Task: estimate the G0W0@ωB97X-D3(BJ)//ωB97X-D3(BJ) result for gaseous Ga(acac) (name: (acetylacetonato)gallium) (remark: not checked against measurements).
Answer: binding energy of occupied level 20, counted from the highest, with levels of like energy grouped 25.3 eV and binding energy of occupied level 21, counted from the highest, with levels of like energy grouped 31.6 eV